| Compound | Space group | Functional | Density [g/cm³] | Mean distance to the nearest neighbour [Å] | Lattice constant a [Å] | Lattice constant b [Å] | Lattice constant c [Å] | Mean distance from the Pt site to its 10 nearest neighbours [Å] |
|---|---|---|---|---|---|---|---|---|
| Ca1 La1 Pt4 | Immm | r2SCAN meta-GGA | 11.93 | 2.759 | 4.360 | 7.655 | 8.005 | 3.093 |